r²SCAN predicts that C on O's site next to Sr on Hf's site in HfZrO4 [Pc] (polar orthorhombic phase, Hf and Zr in alternate (001) planes, charge -2, on the O site with 2 Hf at 2.12 to 2.24 Å and 2 Zr at 2.15 to 2.26 Å, atom: Hf with 6 O at 2.03 to 2.27 Å and 1 C at 2.11 Å, 2.1 Å from the defect) has a Bader charge of Hf (ground state) of 2.48 e and a change in the Bader charge of Hf (from the perfect crystal) of -0.18 e.
r2SCAN on r2SCAN+rVV10 geometries predicts that a surface Hf atom (bonded to 6 O and H; 1.6 Å below the adsorbate-free surface's top heavy atom; one of 2 alike) beside intact adsorbed BH3 on hydroxylated m-HfO2(-111) slab with 2.3 singly coordinated and 2.3 bridge-bonded OH groups per nm² of surface (adsorbed at an areal density of 0.76/nm²) has a Bader charge of Hf (ground state) of 2.63 e and a Bader charge of Hf (with the core hole, counting its charge) of 2.75 e.
r2SCAN on r2SCAN+rVV10 geometries gives a Hf atom (in Cl2Hf; bonded to 2 Cl, and to 2 O of the surface) of the adsorbed product of the step O-HfCl3* + H → O-HfCl2* + HCl (earlier: HfCl4 binds at O-H and loses Cl as HCl) on α-cristobalite SiO2(101) with 4.9 single silanols per nm² (coverage 0.61 per nm²) (remark: the product may have lower forms) a Bader charge of Hf (ground state) of 1.99 e, a Bader charge of Hf (with the core hole, counting its charge) of 2.21 e, a local spin moment of Hf (ground state) of 1.00 μB, a local spin moment of Hf (with the core hole) of 1.25 μB and an adsorbate's gain of Bader electrons with the core hole (which overstates the charge transfer) of 0.34.
r2SCAN on r2SCAN+rVV10 geometries predicts that a Hf atom (bonded to 4 Cl, and to C of the surface) of intact adsorbed HfCl4 on bare 4H-SiC(11-20) (coverage 0.93 per nm²) has a Bader charge of Hf (ground state) of 2.30 e.
r²SCAN gives Hf migration by the vacancy mechanism in TiSi [Pnma] (on Ti's site, paired with a vacancy of Ti, axes b < c < a) a Bader charge of Hf (at the transition state) of 1.38 e, a magnetic moment of Hf (at the transition state) of 0 μB, a relaxation volume (at the transition state) of 11.3 Å³, a shortest Hf-Si distance (at the transition state) of 2.61 Å and a shortest Hf-Ti distance (at the transition state) of 3.21 Å.
r²SCAN gives an Hf atom inserted into amorphous Ta50Si20N30 (relaxed from the largest voids, site-averaged) (remark: a learned potential made the glass) a Bader charge of Hf (at rest) of 1.64 e, a Bader volume of Hf (at rest) of 12.7 Å³, a magnetic moment of Hf (at rest) of 0 μB and a distance from Hf to its nearest atom (at rest) of 2.11 Å.
r2SCAN on r2SCAN+rVV10 geometries gives a Hf atom (in C4H13HfN2O; bonded to O and 2 N, and to 3 O of the surface) of the adsorbed product of the step O-Hf(NMe2)3* + H2O → O-Hf(NMe2)2(OH)* + HNMe2 (earlier: Hf(NMe2)4 binds at O-H and loses NMe2 as HNMe2) on hydroxylated hexagonal La2O3(0001), with 10.0 OH per nm² (coverage 0.83 per nm²) (remark: one of several forms of this termination; the surface is metastable, as it has a lower form; the product may have lower forms) a Bader charge of Hf (ground state) of 2.55 e.
r2SCAN on r2SCAN+rVV10 geometries predicts that a Hf atom (in C8H21HfO4; bonded to 4 O, and to 3 Ru of the surface) of reacted Hf(OEt)4 (turned into C8H21HfO4 (with H from the slab, on Ru)) on ruthenium (0001) bearing a complete H adlayer in the fcc positions (adsorbed at an areal density of 0.63/nm²) (remark: other products may be lower) has a Bader charge of Hf (ground state) of 2.41 e, a Bader charge of Hf (with the core hole, counting its charge) of 2.33 e and an adsorbate's gain of Bader electrons with the core hole (which overstates the charge transfer) of 0.75.
r2SCAN on r2SCAN+rVV10 geometries predicts that a Hf atom (bonded to 4 I, and to O of the surface) of intact adsorbed HfI4 on a-Si2N2O carrying 1.7 NH2, 3.4 OH and 3.4 NH groups per square nanometre (adsorbed at an areal density of 0.85/nm²) (remark: one small patch, and a learned potential made the glass; the surface is metastable, as it has a lower form; a bond of the surface opens) has a Bader charge of Hf (ground state) of 2.14 e, a Bader charge of Hf (with the core hole, counting its charge) of 1.93 e and an adsorbate's gain of Bader electrons with the core hole (which overstates the charge transfer) of 0.19.
r²SCAN gives hafnium diffusion by exchange with a vacancy in diniobium nitride [P-31m] (substitutional on the Nb site, paired with V_Nb) a Bader charge of Hf (in the lowest state) of 1.37 e, a magnetic moment of Hf (in the lowest state) of 0 μB, a relaxation volume (in the lowest state) of -1.8 Å³ and a shortest Hf-N distance (in the lowest state) of 2.19 Å.
r²SCAN gives an extra Hf atom in amorphous Ru46W28N26 (relaxed from the largest voids, mean over sites) (remark: a learned potential made the glass) a Bader charge of Hf (at the easiest hop's saddle) of 1.99 e, a Bader volume of Hf (at the easiest hop's saddle) of 11.9 Å³, a magnetic moment of Hf (at the easiest hop's saddle) of 0 μB and a distance from Hf to its nearest atom (at the easiest hop's saddle) of 2.10 Å.
r²SCAN gives a hafnium substitutional in rhenium [P63/mmc] a Bader charge of Hf of 1.53 e, a magnetic moment of Hf of 0 μB, a relaxation volume of 5.9 Å³ and a shortest Hf-Re distance of 2.81 Å.